First-principles data

Task: estimate the rev-vdW-DF2//r2SCAN+rVV10 result for the reaction C2H2(g) → C2H2* (addition to dangling bonds; one C atom bonds to each site) at the two atoms of one dimer (bare Si and bare Si) on otherwise H-covered 3C-SiC(001)-2×1 (1.52 nm² cell) (remark: not checked against measurements).
Answer: reaction energy relative to the separated reactants -3.29 eV

Q: What does r2SCAN+rVV10//rev-vdW-DF2 give for MoO* + * → Mo* + O* on Mo(110), with * a surface site (remark: this method puts whole depositions too far uphill)?
A: The reaction energy with each species adsorbed separately is -0.45 eV.

Q: What does r2SCAN+rVV10//rev-vdW-DF2 give for Si$_3$H$_8$(ads) → SiH$_3$SiH$_2$(ads) + SiH$_3$(ads) on TiSi(210) (Si termination, cell axes b < c < a) (remark: not checked against measurements; an adsorbate has partly split)?
A: The reaction energy with each species adsorbed separately is -0.70 eV.

Q: What does r2SCAN+rVV10//rev-vdW-DF2 give for dissociation of adsorbed CH$_3$CHCH$_2$N(CH$_3$)CH$_3$ into CH$_3$CHCHN(CH$_3$)CH$_3$* and H* on Al-terminated θ-CuAl$_2$(001) (remark: not checked against measurements)?
A: The reaction energy with each species adsorbed separately is 0.36 eV.